When V$_8$Mo$_4$Cr (space group #12) is calculated with r2SCAN meta-GGA, the volume is 14 Å³ per atom.